[r2SCAN+rVV10] uncovered (111) face of iridium, surface Ir atom (bonded to 9 Ir, and to O of the adsorbate; level with the adsorbate-free surface's top heavy atom) beside intact adsorbed MoOCl4, coverage 0.98 per nm² (remark: partly dissociated, with a bond stretched by over 18%; at best metastable, as a reacted form is lower): lower end of the Ir–Ir bond-length range = 2.66 Å, longest Ir–Ir bond length = 2.83 Å, d(Ir–O_ads) = 2.05 Å